Calculated properties

formula	space group	case	method	DOS within ~0.2 eV of EF [states/eV per atom]	strain energy Es [meV per atom]	average in-plane normal stress (+ tensile, − compressive) [GPa]
ThOs2B2	Fddd	+1.5% biaxial strain in the (010) plane, other dimensions held	DFT-PBEsol	0.310	10.34	7.161